DFT results

| Compound | Space group | Method | Strongest infrared line [cm-1] | Strongest infrared line's intensity [km/mol] | Total infrared intensity [km/mol] | Highest polar longitudinal frequency [cm-1] |
|---|---|---|---|---|---|---|
| BaLa₂WO₇ | P2₁/c, monoclinic | DFT-r2SCAN | 310 | 1789 | 12241 | 791 |
| La(CN2)Cl | P21/m | DFT-r2SCAN | 2058 | 4445 | 6076 | 2178 |
| CsBiSiS4 | P21/c | r2SCAN+rVV10 and r2SCAN | 554 | 545 | 2744 | 579 |
| NaGaSiO₄ | P6₃, hexagonal | DFT-r2SCAN | 924 | 1131 | 3960 | 1038 |